Li2Lu2Pd2SiGe [R3m] (2 + 2 superlattice) was studied in HSE06 hybrid DFT, where its mass per unit volume equals 8.660 g cm⁻³, its mean nearest-neighbor separation equals 2.744 Å, its length of lattice vector a equals 4.513 Å, its lattice parameter c equals 44.19 Å, its average distance between Ge and its 8 nearest neighbours equals 2.770 Å and its average distance between Si and its 8 nearest neighbours equals 2.756 Å. Within r2SCAN meta-GGA, Ba$_{4}$Hg$_{3}$Ga [Pmm2, no. 25] is found to have a mass per unit volume of 6.799 g cm⁻³, a mean nearest-neighbor separation of 3.402 Å, a length of lattice vector a of 4.372 Å, a lattice parameter b of 5.351 Å, a lattice parameter c of 12.74 Å and an average distance between Ba and its 7 nearest neighbours of 3.542 Å. ScTiGa [P4/nmm, no. 129] was studied in r2SCAN meta-GGA, where its mass per unit volume equals 4.695 g cm⁻³, its mean nearest-neighbor separation equals 2.792 Å, its length of lattice vector a equals 3.921 Å, its lattice parameter c equals 7.479 Å and its average distance between Ga and its 9 nearest neighbours equals 2.820 Å. Within r2SCAN meta-GGA, ordered Sr$_{0.5}$Ca$_{0.5}$IrO$_{3}$ [Amm2, no. 38] (m/n superlattice, m = 1, n = 1) is found to have a mass per unit volume of 8.595 g cm⁻³, a mean nearest-neighbor separation of 2.090 Å, a length of lattice vector a of 7.361 Å, a lattice parameter b of 3.204 Å, a lattice parameter c of 9.962 Å and an average distance between Ca and its 8 nearest neighbours of 2.457 Å.